Formula  Space group  System  Functional  Remark  Result
Al3Ru2Ti3  Pmm2  [100] axis strained uniaxially by +0.8%  DFT-PBEsol  -  net moment 0.1 μB/atom
NiPdSi2  P4mm  -  DFT-PBEsol  -  lattice constant a 3.220 Å; lattice constant c 4.899 Å; density 7.235 g/cm³; mean distance to the nearest neighbour 2.361 Å; shortest distance from Ni to its first shell of neighbours 2.311 Å; longest distance from Ni to its first shell of neighbours 2.785 Å
GaInScN3  Cm  -  DFT-PBE  doubtful  hole mass (harmonic mean over directions) 0.517 m_e
Al5Zn2Cu3  Cm  -  PET-OMAD-S (machine-learned potential)  -  bulk modulus 95 GPa
NbTaN2  Pmm2  -  MACE-MPA-0 (machine-learned potential)  -  bulk modulus 410 GPa
GaAlO3  Cm  -1.5% biaxial strain in the (001) plane  PET-OMat-S (machine-learned potential)  -  volume 10 Å³/atom
SnSi6Ge7  R3  -  PET-OMat-S (machine-learned potential)  -  lowest optical phonon at the zone centre (negative if imaginary) 85.08 cm⁻¹
2H-InCuO2  P63/mmc  -  DFT-PBEsol  -  shear modulus (Hill average) 36.58 GPa; Young's modulus (Hill average) 100.6 GPa; elastic constant C13 108.3 GPa; elastic constant C33 337.4 GPa; elastic constant C44 17.17 GPa